Simulation summary

According to r2SCAN+rVV10, Ba₃Au₂O (Cmcm) has a D_calc of 7.39 g/cc, an energy relative to the most stable decomposition products of 67 meV atom⁻¹, an E_coh per atom of 4.24 eV per atom and a density of states at the Fermi energy of 0.51 per eV per atom.
According to DFT (r2SCAN), Ca₂Ag₅ (Ibam) has a D_calc of 6.76 g/cc, an energy relative to the most stable decomposition products of 45 meV atom⁻¹, an E_coh per atom of 2.85 eV per atom and a density of states at the Fermi energy of 0.38 per eV per atom.
At the DFT (r2SCAN) level, samarium cobaltate (SmCoO₃) (Pnma) shows a D_calc of 8.09 g/cc and an energy relative to the most stable decomposition products of 7 meV atom⁻¹. Measurements on it find a density of 8.04 g/cm³ (perovskite, from unit-cell volume).
According to DFT (r2SCAN), zircon-type NbBO₄ has a D_calc of 5.23 g/cc, an energy relative to the most stable decomposition products of -53 meV atom⁻¹ and an E_coh per atom of 6.80 eV per atom. Measurements on it find a density of 5.27 g/cm³ (zircon type, X-ray density).